Within r2SCAN+D3(BJ), Ca3In2As4 (C2/m) is found to have a me* of 0.31 m_e.
Within PBEsol, TlInMo2O8 (P-3m1) is found to have a me* of 2.75 m_e.
CaLaSe2 (P4/mmm) was studied in LDA, where its density of states N(E) averaged over approximately EF ± 0.2 eV equals 0.324 states/eV per atom, its mean Fermi velocity ⟨vF⟩ equals 7.217 10⁵ m/s, its shear modulus (VRH average) equals 38.40 GPa, its isotropic Young's modulus in the Voigt–Reuss–Hill (VRH) scheme equals 97.46 GPa, its elastic stiffness c11 equals 120.0 GPa and its elastic stiffness c12 equals 74.20 GPa.
Within LDA, In2Ga2BAs5 (I-4m2) (ε_[110] = +1.5%, uniaxial) is found to have an average volume per atom of 22.4 Å³ per atom.